First-principles data

| Crystal | Space group | Case | Functional | Substitution energy [eV] |
|---|---|---|---|---|
| GaS | R-3m | Zn substituting for Ga, under +2.4% of biaxial strain in the (0001) plane, 1 in 14 | PET-OMAD-S+D3(BJ) (machine-learned potential) | 0.36 |